According to WC, Co5Pd2Ni (R3m, rhombohedral) (remark: doubtful: the average over energy may be far from the value at the Fermi level itself, and can even change the other way) has a N(E) within ~0.2 eV of EF of 1.087 states/eV per atom. At the DFT-PBEsol level, PbHg4S5 (I4/mmm) shows a N(E) within ~0.2 eV of EF of 0.321 states/eV per atom. At the DFT-PBEsol level, RuBi2 (Pnnm, orthorhombic) shows a N(E) within ~0.2 eV of EF of 0.247 states/eV per atom, a G_VRH of 59.69 GPa, a Hill Young's modulus EH of 150.9 GPa, a relative energy vs. the C2/m polymorph of -17.94 meV/atom, a νH of 0.264 and a vL (polycrystal) of 3.901 km/s. At the r2SCAN+SOC level, VMoNi8 (P4/m) shows a N(E) within ~0.2 eV of EF of 1.104 states/eV per atom.